[r²SCAN+rVV10] tetragonal Zn₄MnTe₄S (space group I4̄, tetragonal): G = 23 GPa, tensile modulus = 60 GPa
[r²SCAN+U] triclinic Mg₃ZnV₁₆O₃₆ (space group P1, triclinic): G = 37 GPa, tensile modulus = 96 GPa